Simulation summary

Calculations on a single N-for-O substitution in amorphous-phase InGaZnO4 (first shell of the O site before the defect is introduced: Ga at 1.92 Å, Zn at 1.94, 1.99 and 2.06 Å) with HSE06 hybrid DFT (remark: a learned potential made the glass; not checked against measurements, and a related check on crystals missed; the RPA puts such levels lower in energy; one site in one model) yield an Ec − ε(+1/-1) of 1.21 eV. With PBEsol on HSE06 geometries, we obtain for germanium substituting for nitrogen in AlN (charge state 0, total spin 1/2, approximate point group C1) a summed spin population Σρ(Al) of 0.26 electrons, a summed spin population Σρ(Ge) of 0.42 electrons and a summed spin population Σρ(N) of 0.32 electrons.